Computed values

Within hybrid DFT (HSE06), interstitial Au in C (Fd-3m) (remark: a lower state may be missing; not converged with the cell's size; a charge may not be stable; the guest may have taken a host atom's site; this method missed its lab check on levels) is found to have a zero phonon line (hole capture at charge 0) of 3.03 eV, a relaxation energy (hole capture at charge 0) of 1.74 eV, a mean phonon energy (hole capture at charge 0) of 43 meV, a lower bound on the Huang Rhys factor (hole capture at charge 0) of 41.0, a classical barrier to nonradiative capture (hole capture at charge 0) of 0.24 eV and an emission peak if radiative (hole capture at charge 0) of 1.28 eV.